DFT results

crystal	symmetry	case	functional	remark	result
ZnPSeS2	C2/m	2D sheet, 2-layer	DFT (LDA)	-	calculated band gap Eg 1.64 eV
Hf2Ni4ZnIn	P-3m1	(10-10) surface, 10.8 Å film	MACE-MPA-0 (machine-learned potential)	-	γ_surf 2.05 J/m2
BaCa3Ir	R-3m	point defect Sr(Ba), on 1 of 7 sublattice sites	DFT-r2SCAN	-	lattice constant a 8.030 Å; unit cell dimension c 9.831 Å; ⟨dNN⟩ (dopant site, 12-fold coordination) 3.987 Å; atomic volume change ΔΩ/Ω0 -0.290 %
InAl3N2P2	P3m1	(11-20) surface, 3.5 Å film	DFT-HSE06	-	E_vac − E_CBM 3.53 eV
Na2AgCl3 (001) surface	Immm	11.7 Å slab	HSEsol	-	VBM depth below vacuum 6.12 eV
InAl2Sb3 (010) surface	Cc	6.7 Å slab	DFT-HSE06	-	γ_surf 0.56 J/m2
Mo2Se3Te	P3m1	neutral Mo-on-Se antisite (site 2 of 3), 24-atom cell, from the pure elements	LAK	doubtful: it includes the strain energy of another functional's geometry	formation enthalpy 4.58 eV
Mg2AgAuO4	Cmmm	-	SevenNet-0 (machine-learned potential)	-	ΔEf -1.34 eV/atom
Ba7Sr4Ca	P-3m1	(10-10) surface, 17.5 Å film	DFT-r2SCAN	-	mean distance to the closest neighbouring atom 4.153 Å; film thickness (nucleus to nucleus) 16.10 Å; shortest interatomic contact 4.044 Å
cryolite-type Na3NiF6	-	point defect Cl(F) (site 2 of 3), on 1 of 24 sublattice sites	DFT-HSE06	-	calculated widest gap in the density of states around EF 2.913 eV; calculated HOMO-LUMO energy gap ΔEHL 2.913 eV; total magnetic moment per cell 4 μ_B; largest atomic spin magnetic moment 0.885 μ_B
MoSSe	-	point defect Cl(S) in a sheet, on 1 of 12 sublattice sites	DFT-r2SCAN	doubtful	ΔE_sub 1.02 eV
SrWO4	C2/c	point defect Ga(W), on 1 of 4 sublattice sites	DFT-PBEsol	doubtful: it relaxed to a cell whose proportions differ from the given one's by over 8%	ΔE_sub 9.15 eV
Ba2Pt5Ga4	Fmmm	point defect V(Pt)^{0} (site 2 of 3), 33-atom supercell, referenced to the pure elements	DFT-HSE06	doubtful: it includes the strain energy of another functional's geometry	formation enthalpy 1.79 eV
Mg2B (11-20) surface	P-3m1	7.8 Å slab	DFT-HSE06	doubtful	DOS near EF (about ±0.2 eV) 0.292 states/eV per atom
VNi2Ge	-	(010) thin film, thickness ≈ 8 Å, indices referred to the ordered cell, Co substituted for the outermost Ni	DFT-r2SCAN	-	work function φ 4.64 eV
Al3B5N5P3	Cm	point defect B(i)^{0}, 32-atom supercell, referenced to the pure elements	r²SCAN-L	doubtful: it includes the strain energy of another functional's geometry	formation enthalpy 1.22 eV
Zr8Au (100) surface	I4/mmm	9.5 Å slab	mBEEF	-	DOS near EF (about ±0.2 eV) 1.271 states/eV per atom
Ti5In2Sb (100) surface	I4/mmm	4.1 Å slab	DFT-HSE06	-	DOS near EF (about ±0.2 eV) 0.553 states/eV per atom
CaCu2AsSb	P3m1	-	DFT-PBEsol	-	DOS near EF (about ±0.4 eV) 0.453 states/eV per atom
Ca2La2Ir	P2/m	Rh substituting for Ir, 1 in 6	DFT-PBEsol	-	ΔE_sub 0.12 eV
In2AlSb3 (100) surface	Pmmn	10.0 Å slab	DFT-r2SCAN	-	work function φ 4.26 eV
SrCaScAgTe4	P2/m	-	DFT-r2SCAN	doubtful	average electron effective mass 0.48 m_e
MnFe2ZnN	P4/mmm	-	DFT-r2SCAN	-	lattice constant a 3.770 Å; unit cell dimension c 4.019 Å
Pb6SSe3Te2	Pmm2	-	r²SCAN+rVV10+SOC	-	calculated HOMO-LUMO energy gap ΔEHL 0.035 eV